First-principles data

| Compound | Symmetry | Theory | Remark | Result |
|---|---|---|---|---|
| rhombohedral LuInGa₂O₆ | #146 | SCAN | doubtful | hole effective mass (harmonic mean over directions) 2.518 mₑ |
| Sn6C5Ge | Cm | PET-OMat-S (machine-learned potential) | - | volume per atom 18 A^3/atom |